Relaxed structures from a DFT study of these cases:
- I in place of one Si atom 0.5 Å below the Si/Ti-terminated C54-TiSi2(131) surface; axes a < b < c
- I in place of one Si atom 2.8 Å below the Si/Ti-terminated C54-TiSi2(131) surface; axes a < b < c
- I in place of one Si atom 4.6 Å below the Si/Ti-terminated C54-TiSi2(131) surface; axes a < b < c

They can include metastable forms, forms that only their symmetry keeps from distorting, and reference structures, such as a clean host or a free molecule. Many lattices were held, and may come from another functional. Learned potentials proposed many of the starting structures, and made any amorphous part.

A slab (1 I, 39 Si and 20 Ti atoms), relaxed in rev-vdW-DF2 with the first 18 atoms held:
60
Lattice="8.3057 0 0 -4.139 8.8658 0 0 0 23.3" pbc="T T F"
Si -1.577 3.965 5.5
Si 1.216 3.954 5.54
Ti 3.972 3.96 5.52
Ti -2.25 8.393 5.52
Si 0.507 8.398 5.5
Si 3.299 8.387 5.54
Si 0.493 1.588 6.075
Si 3.285 1.577 6.115
Ti 6.042 1.582 6.095
Ti -0.18 6.015 6.095
Si 2.576 6.021 6.075
Si 5.368 6.01 6.115
Ti -0.194 3.316 7.821
Si 2.562 3.321 7.801
Si 5.355 3.31 7.841
Si -0.868 7.743 7.841
Ti 1.889 7.749 7.821
Si 4.646 7.754 7.801
Si 4.609 0.956 8.327
Si -1.616 5.39 8.32
Ti 1.866 0.94 8.369
Si 7.423 0.932 8.384
Si 1.198 5.367 8.384
Ti 3.947 5.375 8.358
Si 1.183 2.657 10.137
Ti 3.954 2.669 10.111
Si 6.705 2.666 10.093
Ti -2.267 7.106 10.109
Si 0.478 7.107 10.091
Si 3.264 7.098 10.123
Si 0.466 0.292 10.681
Si 3.253 0.294 10.707
Ti 6.001 0.289 10.697
Ti -0.214 4.734 10.676
Si 2.548 4.739 10.654
Si 5.33 4.736 10.674
Ti -0.217 2.039 12.402
Si 2.535 2.04 12.384
Si 5.312 2.008 12.442
Ti 1.873 6.477 12.401
Si 4.628 6.482 12.389
Si -0.891 6.465 12.453
Si -1.637 4.076 12.951
Si 1.202 4.081 13.042
Ti 3.928 4.104 12.952
Ti -2.288 8.54 13.02
Si 0.429 8.501 13.047
Si 3.304 8.501 13.074
Si 6.632 1.461 14.585
Ti -2.269 5.831 14.646
Si 0.395 5.874 14.554
Si 1.156 1.451 14.669
Si 3.287 5.83 14.684
Ti 3.938 1.411 14.76
Ti -0.265 3.468 15.21
Si 2.518 3.541 15.224
Si 5.269 3.533 15.244
Si 4.578 7.903 15.235
Ti 1.857 7.897 15.262
I 4.29 0.031 17.181

A slab (1 I, 39 Si and 20 Ti atoms), relaxed in rev-vdW-DF2 with the first 18 atoms held:
60
Lattice="8.3057 0 0 -4.139 8.8658 0 0 0 23.3" pbc="T T F"
Si -1.577 3.965 5.5
Si 1.216 3.954 5.54
Ti 3.972 3.96 5.52
Ti -2.25 8.393 5.52
Si 0.507 8.398 5.5
Si 3.299 8.387 5.54
Si 0.493 1.588 6.075
Si 3.285 1.577 6.115
Ti 6.042 1.582 6.095
Ti -0.18 6.015 6.095
Si 2.576 6.021 6.075
Si 5.368 6.01 6.115
Ti -0.194 3.316 7.821
Si 2.562 3.321 7.801
Si 5.355 3.31 7.841
Si -0.868 7.743 7.841
Ti 1.889 7.749 7.821
Si 4.646 7.754 7.801
Si 4.608 0.958 8.332
Si -1.611 5.392 8.32
Ti 1.867 0.94 8.367
Si 7.423 0.932 8.377
Si 1.201 5.366 8.384
Ti 3.948 5.375 8.361
Ti 3.951 2.667 10.129
Si 6.716 2.666 10.08
Ti -2.276 7.112 10.105
Si 0.476 7.111 10.083
Si 3.266 7.101 10.125
Si 1.21 2.661 10.151
Si 0.466 0.309 10.654
Si 3.247 0.299 10.72
Ti 6.012 0.295 10.699
Ti -0.201 4.723 10.679
Si 2.561 4.742 10.657
Si 5.346 4.724 10.658
Ti -0.224 2.025 12.407
Si 5.349 2.01 12.445
Si 4.655 6.44 12.358
Ti 1.873 6.464 12.436
Si 2.503 2.04 12.501
Si -0.86 6.457 12.456
Si -1.604 4.095 12.872
Si 1.199 4.077 12.968
Ti 3.951 4.075 12.997
Ti -2.289 8.509 12.969
Si 0.444 8.547 12.966
Si 3.328 8.495 13.02
Si 3.311 5.971 14.624
Ti 3.885 1.433 14.716
Ti -2.309 5.757 14.653
Si 0.358 5.82 14.731
Si 6.814 1.26 14.766
Ti -0.051 3.328 15.118
Si 5.696 3.321 15.108
Si -3.674 7.922 15.187
Si -0.986 7.899 15.214
Ti 1.776 7.878 15.216
Si 3.637 3.981 15.769
I 1.614 1.898 16.794

A slab (1 I, 39 Si and 20 Ti atoms), relaxed in rev-vdW-DF2 with the first 18 atoms held:
60
Lattice="8.3057 0 0 -4.139 8.8658 0 0 0 23.3" pbc="T T F"
Si -1.577 3.965 5.5
Si 1.216 3.954 5.54
Ti 3.972 3.96 5.52
Ti -2.25 8.393 5.52
Si 0.507 8.398 5.5
Si 3.299 8.387 5.54
Si 0.493 1.588 6.075
Si 3.285 1.577 6.115
Ti 6.042 1.582 6.095
Ti -0.18 6.015 6.095
Si 2.576 6.021 6.075
Si 5.368 6.01 6.115
Ti -0.194 3.316 7.821
Si 2.562 3.321 7.801
Si 5.355 3.31 7.841
Si -0.868 7.743 7.841
Ti 1.889 7.749 7.821
Si 4.646 7.754 7.801
Si 4.61 0.959 8.335
Si -1.614 5.393 8.308
Ti 1.868 0.94 8.363
Si 7.421 0.934 8.376
Si 1.202 5.363 8.388
Ti 3.947 5.374 8.363
Si 1.207 2.656 10.139
Ti 3.941 2.67 10.131
Si 6.707 2.659 10.083
Ti -2.267 7.109 10.098
Si 0.494 7.107 10.1
Si 3.269 7.104 10.127
Si 0.471 0.306 10.652
Si 3.255 0.301 10.712
Ti 6.016 0.3 10.704
Ti -0.21 4.716 10.657
Si 5.344 4.721 10.651
Si 2.557 4.752 10.66
Si 4.679 6.463 12.302
Ti -0.243 2.019 12.393
Si -0.865 6.44 12.41
Si 2.52 2.028 12.509
Si 5.334 2.018 12.469
Ti 1.894 6.453 12.496
Si 1.149 4.008 12.893
Si -1.65 4.065 12.899
Ti 3.912 4.129 13.034
Ti -2.263 8.505 12.974
Si 0.445 8.527 12.961
Si 3.363 8.508 13.057
Ti -2.252 5.809 14.611
Si 3.606 6.174 14.61
Ti 3.916 1.396 14.716
Si 6.689 1.371 14.709
Si 0.204 5.972 14.672
Si 2.092 4.514 15.068
Ti -0.25 3.446 15.192
Si 5.418 3.464 15.177
Ti 1.815 7.88 15.197
Si -3.546 8.135 15.279
Si -1.031 7.974 15.353
I 1.794 2.123 16.8

A slab (1 I, 39 Si and 20 Ti atoms), relaxed in rev-vdW-DF2 with the first 18 atoms held:
60
Lattice="8.3057 0 0 -4.139 8.8658 0 0 0 23.3" pbc="T T F"
Si -1.577 3.965 5.5
Si 1.216 3.954 5.54
Ti 3.972 3.96 5.52
Ti -2.25 8.393 5.52
Si 0.507 8.398 5.5
Si 3.299 8.387 5.54
Si 0.493 1.588 6.075
Si 3.285 1.577 6.115
Ti 6.042 1.582 6.095
Ti -0.18 6.015 6.095
Si 2.576 6.021 6.075
Si 5.368 6.01 6.115
Ti -0.194 3.316 7.821
Si 2.562 3.321 7.801
Si 5.355 3.31 7.841
Si -0.868 7.743 7.841
Ti 1.889 7.749 7.821
Si 4.646 7.754 7.801
Si 4.607 0.958 8.335
Si -1.612 5.388 8.32
Ti 1.868 0.939 8.364
Si 7.423 0.934 8.381
Si 1.2 5.365 8.387
Ti 3.948 5.375 8.363
Si 1.188 2.653 10.141
Ti 3.95 2.669 10.137
Si 6.707 2.666 10.085
Ti -2.266 7.109 10.104
Si 0.485 7.102 10.104
Si 3.272 7.093 10.133
Si 0.469 0.294 10.671
Si 3.249 0.299 10.714
Ti 6.018 0.289 10.69
Ti -0.205 4.714 10.677
Si 2.536 4.738 10.655
Si 5.349 4.733 10.672
Ti -0.241 2.021 12.398
Si 4.649 6.466 12.39
Si 2.487 2.037 12.499
Si 5.346 1.993 12.468
Si -0.865 6.431 12.452
Ti 1.898 6.463 12.459
Si -1.64 4.058 12.942
Ti 3.924 4.101 12.891
Si 1.171 4.062 13.035
Ti -2.275 8.515 12.992
Si 0.453 8.501 12.955
Si 3.35 8.514 13.103
Ti 3.922 1.36 14.678
Si 6.626 1.422 14.669
Ti -2.265 5.754 14.668
Si 0.35 5.874 14.654
Si 3.357 5.77 14.755
Si 2.549 3.498 15.126
Si -3.667 7.858 15.242
Ti 1.833 7.884 15.237
Ti -0.205 3.437 15.33
Si 5.188 3.485 15.256
Si -1.1 7.964 15.338
I -0.152 3.188 17.922

A slab (1 I, 39 Si and 20 Ti atoms), relaxed in rev-vdW-DF2 with the first 18 atoms held:
60
Lattice="8.3057 0 0 -4.139 8.8658 0 0 0 23.3" pbc="T T F"
Si -1.577 3.965 5.5
Si 1.216 3.954 5.54
Ti 3.972 3.96 5.52
Ti -2.25 8.393 5.52
Si 0.507 8.398 5.5
Si 3.299 8.387 5.54
Si 0.493 1.588 6.075
Si 3.285 1.577 6.115
Ti 6.042 1.582 6.095
Ti -0.18 6.015 6.095
Si 2.576 6.021 6.075
Si 5.368 6.01 6.115
Ti -0.194 3.316 7.821
Si 2.562 3.321 7.801
Si 5.355 3.31 7.841
Si -0.868 7.743 7.841
Ti 1.889 7.749 7.821
Si 4.646 7.754 7.801
Si 4.599 0.959 8.315
Si -1.615 5.393 8.319
Ti 1.865 0.941 8.374
Si 7.44 0.914 8.356
Si 1.203 5.361 8.385
Ti 3.948 5.372 8.37
Si 6.754 2.685 9.977
Si 1.199 2.66 10.145
Ti 3.962 2.667 10.132
Ti -2.284 7.111 10.098
Si 0.482 7.1 10.098
Si 3.272 7.086 10.141
Si 0.445 0.308 10.685
Si 3.226 0.285 10.69
Ti 6.02 0.279 10.651
Ti -0.203 4.722 10.708
Si 2.544 4.734 10.675
Si 5.342 4.751 10.691
Si 2.421 2.067 12.41
Si -0.981 6.472 12.353
Si 4.607 6.486 12.387
Ti -0.191 2.032 12.498
Ti 1.878 6.454 12.456
I 5.384 1.976 12.55
Ti 3.902 4.127 13.019
Si -1.408 4.234 13.035
Ti -2.307 8.543 13.009
Si 1.234 4.094 13.155
Si 0.319 8.265 13.169
Si 3.323 8.46 13.156
Ti 3.918 1.361 14.704
Ti -2.326 5.823 14.683
Si 1.235 1.407 14.821
Si 0.327 5.902 14.796
Si 3.301 5.851 14.782
Si 6.603 1.439 15.22
Ti -0.253 3.475 15.301
Si 2.537 3.472 15.333
Ti 1.802 7.875 15.291
Si 4.598 7.937 15.32
Si 5.231 3.512 15.422
Si -1.055 7.941 15.412

A slab (1 I, 39 Si and 20 Ti atoms), relaxed in rev-vdW-DF2 with the first 18 atoms held:
60
Lattice="8.3057 0 0 -4.139 8.8658 0 0 0 23.3" pbc="T T F"
Si -1.577 3.965 5.5
Si 1.216 3.954 5.54
Ti 3.972 3.96 5.52
Ti -2.25 8.393 5.52
Si 0.507 8.398 5.5
Si 3.299 8.387 5.54
Si 0.493 1.588 6.075
Si 3.285 1.577 6.115
Ti 6.042 1.582 6.095
Ti -0.18 6.015 6.095
Si 2.576 6.021 6.075
Si 5.368 6.01 6.115
Ti -0.194 3.316 7.821
Si 2.562 3.321 7.801
Si 5.355 3.31 7.841
Si -0.868 7.743 7.841
Ti 1.889 7.749 7.821
Si 4.646 7.754 7.801
Si -1.581 5.422 8.224
Si 7.442 0.897 8.301
Si 4.61 0.955 8.335
Ti 1.873 0.935 8.391
Si 1.204 5.36 8.386
Ti 3.945 5.381 8.406
Si 6.903 2.498 10.052
Ti 3.915 2.664 10.121
Si 0.467 7.097 10.111
Ti -2.257 7.16 10.086
Si 1.214 2.643 10.174
Si 3.221 7.136 10.154
Si 0.446 0.292 10.729
Si 3.261 0.307 10.737
Ti 5.983 0.295 10.733
Ti -0.219 4.709 10.738
Si 2.402 4.754 10.698
I 5.353 4.753 10.809
Si 2.54 2.069 12.436
Ti -0.204 2.044 12.487
Ti 1.857 6.471 12.516
Si 5.346 1.998 12.558
Si -0.858 6.451 12.567
Si 4.463 6.617 12.81
Si 0.418 8.52 13.002
Ti -2.302 8.562 13.008
Ti 3.915 4.122 13.062
Si 3.16 8.605 13.108
Si -1.567 4.026 13.181
Si 1.214 4.066 13.164
Ti 3.929 1.403 14.715
Si 1.215 1.386 14.792
Si 6.57 1.458 14.825
Ti -2.291 5.819 14.754
Si 0.356 5.864 14.758
Si 3.289 5.787 14.988
Ti 1.783 7.887 15.309
Si 4.588 7.909 15.306
Si -0.995 7.962 15.328
Ti -0.239 3.431 15.372
Si 2.501 3.462 15.368
Si 5.196 3.535 15.412
